Calculated properties

* monoclinic HfO2, V_O-Y_Hf: PBE0 binding energy (positive if they attract) (Y_Hf(-1) + v_O(+2) → Y_Hf–v_O(+1)) 0.78 eV, binding energy (positive if they attract) (Y_Hf(-1) + v_O(+1) → Y_Hf–v_O(0)) 0.54 eV, binding energy (positive if they attract) (Y_Hf(-1) + v_O(0) → Y_Hf–v_O(-1)) 0.05 eV, binding energy (positive if they attract) (Y_Hf(-1) + v_O(-1) → Y_Hf–v_O(-2)) -0.21 eV